Crystal, System, Functional, Remark, Result
"SiO2 (amorphous, densified)", "reaction Si-O + NH3 → Si-NH2 + H-O of one molecule with one Si-O bond, attack at the Si of one SiO4 unit, 1.62 Å bond taken as typical, leaving O shared by 2 Si with a bridging angle of 125°", r²SCAN+rVV10, "barely checked against measurements; the glass is a bond-switching model; other bonds change too; probably about 0.2 eV too low, to judge by coupled cluster on molecules; includes the molecule's move from another atom, where it may react more easily; a higher saddle may lie on the way", activation energy relative to the molecule's lowest-energy state next to the bond 1.53 eV
baddeleyite-type HfO2, "C-W pair (C_O–W_Hf), charge +1, spin 1/2, on the O site with 4 Hf at a mean 2.20 Å, about C1 symmetry, nucleus: W with 6 O at 1.89 to 2.25 Å and 1 C at 1.91 Å, part of the defect, 1.91 Å from the atom with the most spin", HSE06, this charge is never the stable one, spin density integrated over the atom's Voronoi cell -0.024 electrons; s contribution to the site's PAW-sphere spin magnetisation -0.010 electrons; atomic d spin population ρd (PAW sphere) -0.027 electrons; f-orbital spin population in the atom's PAW sphere 0.007 electrons